First-principles data

Ag3Au4 (space group Immm); r2SCAN meta-GGA; density: 15.15 g/cm³; energy above competing phases: 1 meV/atom; cohesive energy: 3.26 eV/atom; states at Fermi level: 0.25 per eV per atom
ScB3O6 (space group C2, monoclinic); HSE06 hybrid DFT; theoretical band gap: 6.24 eV
BaSiO3 (space group C2/c, monoclinic); Meep, on r2SCAN with the gap of HSE06; wire-grid extinction ratio at 193 nm: 0.0 dB; wire-grid transmittance at 193 nm: 96 %
Ti2NbBi (space group P42/mmc), (210) surface; DFT-LDA; surface energy: 1.72 J/m²
Sr7SiN6 (space group Pbcn, orthorhombic); a photodiode's simulation (drift-diffusion, with HSE06's gap and AMSET on r2SCAN's bands); photodiode bandwidth: 4.14 GHz; bandwidth-efficiency product: 4.14 GHz; saturation current density: 405.0 A/cm²; quantum efficiency at 355 nm: 100 %
ordered Mg0.5Cd0.5O (space group Pna2_1, orthorhombic), temperature: 900, bands: hse06, carriers: electrons, doping: 19; AMSET without the carriers' screening of phonons (r2SCAN's bands fitted to HSE06's, with spin-orbit coupling); mobility of electrons at 900 K by AMSET: 15 cm²/(V s); mobility of electrons at 900 K by AMSET along the second-best axis: 15 cm²/(V s); share of polar phonons in the pure crystal's scattering of electrons at 900 K: 90 %; rate at which polar phonons scatter electrons in the pure crystal at 900 K: 303.6 per ps; mobility with 10¹⁹ electrons per cm³ at 900 K by AMSET: 14 cm²/(V s); conductivity with 10¹⁹ electrons per cm³ at 900 K by AMSET: 22 S/cm
NdCdSn (space group I4/mmm); r2SCAN meta-GGA (remark: 4f moments left out); magnetic moment: 0.00 μB per atom
MgNiSi2 (space group P2_1/m, monoclinic); r2SCAN meta-GGA; shear modulus: 48 GPa; Young's modulus: 126 GPa
GaAlN2 (space group P3m1), (01-13) surface; r2SCAN meta-GGA; surface energy: 2.73 J/m²
BiInO3 (space group Pna21); r2SCANh; theoretical least direct gap: 4.33 eV; theoretical band gap with spin-orbit coupling: 3.78 eV; density: 8.79 g/cm³; energy above competing phases: 34 meV/atom
hexagonal Bi2Ge2Te5; vdW-DF-cx; magnetic moment: 0.00 μB per atom
TlMn2Cl6 (space group P-31m, trigonal); Boltzmann equation in r2SCAN+U+rVV10; share of the lattice thermal conductivity that is tunnelling between modes at 300 K by the Boltzmann equation in r2SCAN+U: 24.57 %; mean width of the phonons, as a share of their frequency, at 300 K by the Boltzmann equation in r2SCAN+U: 7.14 %